Computed values

* ordered GaTe0.5S0.5, atomically thin sheet: r2SCAN (remark: doubtful) ionization potential (IP) 5.72 eV
* Ta2W2Mo (space group Fmm2): PBEsol volume 16.3 Å³/atom